First-principles data

ordered Si0.5Ge2.5N4 in I-4, #82, neutral vacant germanium site (Va_Ge) (site 1 of 2), 28-atom host supercell by DFT-r2SCAN -> M_tot per cell 4 μ_B, largest local magnetic moment (spin contribution) 0.560 μ_B
CdZn5O6 in P3m1, neutral Zn vacancy (site 3 of 5), 48-atom cell by DFT-r2SCAN (remark: doubtful: the moment doesn't fit the electron count, so bands are partly filled on this k-mesh) -> M_tot per cell 1.75 μ_B, largest local magnetic moment (spin contribution) 0.343 μ_B
Sc2InN3 in C2/m, #12, substitutional lead on the indium site (Pb_In), doped with 25% lead by LAK -> M_tot per cell 1 μ_B, largest local magnetic moment (spin contribution) 0.181 μ_B
yttrium orthoniobate in P21, #4, neutral vacant niobium site (Va_Nb), 24-atom host supercell by DFT-PBEsol (remark: doubtful) -> M_tot per cell 3 μ_B, largest local magnetic moment (spin contribution) 0.383 μ_B
ZnN2O6 in Pa-3, #205, substitutional gallium on the zinc site (Ga_Zn), substituted fraction x = 1/4 by DFT-PBEsol -> M_tot per cell 0.998 μ_B, largest local magnetic moment (spin contribution) 0.069 μ_B
CdInGaSe4 in I-4, Pb substituting for Ga, 1 in 5 by DFT-r2SCAN (remark: doubtful) -> M_tot per cell 0.995 μ_B
15R-ZnS in R3m, Ga substituting for Zn (site 4 of 5), 1 in 20 by DFT-r2SCAN (remark: doubtful: the moment doesn't fit the electron count, so bands are partly filled on this k-mesh) -> M_tot per cell 0.778 μ_B, largest local magnetic moment (spin contribution) 0.181 μ_B
RuAl2 in I4/mmm, #139, substitutional silver on the ruthenium site (Ag_Ru), biaxial ε_∥ = -0.5% on (001), doping level 1/9 by DFT-HSE06 (remark: doubtful) -> M_tot per cell 0.235 μ_B, largest local magnetic moment (spin contribution) 0.031 μ_B
Zn3InAlO6 in R3m, #160, substitutional thallium on the zinc site (Tl_Zn) (site 1 of 3), substituted fraction x = 1/12 by DFT-r2SCAN (remark: doubtful) -> M_tot per cell 0.125 μ_B, largest local magnetic moment (spin contribution) 0.019 μ_B
carborundum in Amm2, #38, substitutional vanadium on the silicon site (next to 4 C), +3% biaxial strain in the (001) plane (indexed on the ordered cell), 1 in 16 by revPBE -> M_tot per cell 1 μ_B, largest local magnetic moment (spin contribution) 0.971 μ_B
Pb3ZrTi2O9 in Pm, #6, substitutional antimony on the lead site (Sb_Pb) (4-fold site), substituted fraction x = 1/6 by DFT-PBEsol (remark: doubtful) -> M_tot per cell 0.999 μ_B
ordered Mg0.25Cd0.25Zn0.5O in P3m1, #156, substitutional copper on the zinc site (Cu_Zn) (site 1 of 2), substituted fraction x = 1/8 by DFT-PBEsol -> M_tot per cell 1 μ_B, largest local magnetic moment (spin contribution) 0.554 μ_B
magnesium germanium nitride in R-3m, #166, substitutional silver on the magnesium site (Ag_Mg), substituted fraction x = 1/7 by DFT-r2SCAN -> M_tot per cell 0.999 μ_B, largest local magnetic moment (spin contribution) 0.264 μ_B
Sr2NiMoO6 in I4/m, N substituting for O (4-fold site), 8.33% N by mBJ -> M_tot per cell 3 μ_B, largest local magnetic moment (spin contribution) 1.759 μ_B
CdMg2O3 in I-4m2, #119, substitutional copper on the magnesium site (Cu_Mg), doped with 10% copper by DFT-PBE -> M_tot per cell 0.999 μ_B, largest local magnetic moment (spin contribution) 0.581 μ_B
titanium(IV) oxide in P3121, #152, substitutional niobium on the titanium site (Nb_Ti), substituted fraction x = 1/9 by DFT-PBEsol (remark: doubtful: the moment doesn't fit the electron count, so bands are partly filled on this k-mesh) -> M_tot per cell 0.792 μ_B, largest local magnetic moment (spin contribution) 0.149 μ_B
α-quartz silicon(IV) oxide, substitutional boron on the silicon site (B_Si), substituted fraction x = 1/9 by DFT (LDA) -> M_tot per cell 1 μ_B, largest local magnetic moment (spin contribution) 0.182 μ_B
Ti5SiN8 in I-4, #82, neutral nitrogen self-interstitial (N_i), 28-atom host supercell by DFT-PBE (remark: doubtful) -> M_tot per cell 1 μ_B
GeSi2 in P3m1, #156, substitutional phosphorus on the silicon site (P_Si) (site 7 of 8), doped with 12.5% phosphorus by DFT-PBE (remark: doubtful) -> M_tot per cell 0.156 μ_B, largest local magnetic moment (spin contribution) 0.022 μ_B
ferroelectric lithium metatantalate in R3c, #161, neutral vacant lithium site (Va_Li), 40-atom host supercell by DFT-PBE -> M_tot per cell 1 μ_B, largest local magnetic moment (spin contribution) 0.127 μ_B
dicesium tin hexaiodide in Fm-3m, #225, substitutional sulfur on the iodine site (S_I), substituted fraction x = 1/24 by DFT-PBE -> M_tot per cell 1 μ_B, largest local magnetic moment (spin contribution) 0.405 μ_B
chromic anhydride in Ama2, #40, substitutional tantalum on the chromium site (Ta_Cr), doped with 12.5% tantalum by MS2 -> M_tot per cell 1 μ_B, largest local magnetic moment (spin contribution) 0.589 μ_B
ordered W0.5Mo0.5Se2 in P-6m2, #187, substitutional antimony on the tungsten site (Sb_W), substituted fraction x = 1/4 by DFT-PBE -> M_tot per cell 0.997 μ_B, largest local magnetic moment (spin contribution) 0.328 μ_B
GaAl2N3 in Cmc21, neutral N vacancy (next to 4 Al), 24-atom cell by DFT-PBE (remark: doubtful) -> M_tot per cell 0.466 μ_B, largest local magnetic moment (spin contribution) 0.028 μ_B